Computed values

rock-salt ZrC (space group Fm-3m), (111) surface, ending in half a plane of Zr over C by r2SCAN -> mean tensile surface stress (τ_11 + τ_22)/2 -1.0 N/m
zinc monoxide, (11-20) slab, top layer ZnO, then ZnO by r2SCAN -> mean tensile surface stress (τ_11 + τ_22)/2 -0.7 N/m
Sr3Tl5 (space group Cmcm, No. 63), (111) slab, top layer Sr, then Sr and 2 Tl by r2SCAN -> mean tensile surface stress (τ_11 + τ_22)/2 0.8 N/m
Cu3Au-type VPt3, (110) slab, top layer a half-occupied layer of VPt, then 2 Pt by r2SCAN -> mean tensile surface stress (τ_11 + τ_22)/2 3.2 N/m
ZrPt3Al2 (space group P6_3/mmc, No. 194), (0001) slab, top layer a half-occupied layer of Pt, then Al by r2SCAN -> mean tensile surface stress (τ_11 + τ_22)/2 2.0 N/m
Y6AsP2Te3 (space group C2/m, No. 12), (10-1) slab, top layer 3 Y, then AsP2Te3 by r2SCAN+rVV10 -> mean tensile surface stress (τ_11 + τ_22)/2 1.3 N/m
UPdGe (space group Pnma, No. 62), (100) slab, top layer U, then PdGe by r2SCAN -> mean tensile surface stress (τ_11 + τ_22)/2 0.0 N/m
Ta5As4 (space group I4/m, No. 87), (110) slab, top layer TaAs, then As by r2SCAN -> mean tensile surface stress (τ_11 + τ_22)/2 -0.5 N/m